Simulation summary

* LuSc3Nb4Si4 in I4mm: PET-MAD-S 1.6 (machine-learned potential) (remark: doubtful: the cell and its end members may not have kept one structure) mixing enthalpy with respect to P4/nmm ScNbSi and P4/nmm LuNbSi 2.973 meV/atom
* SnGe6STe6 in Cm, neutral O interstitial, 42-atom cell, from the pure elements: HSE06 hybrid DFT (remark: doubtful: it includes the strain energy of another functional's geometry) defect formation enthalpy ΔHf -0.48 eV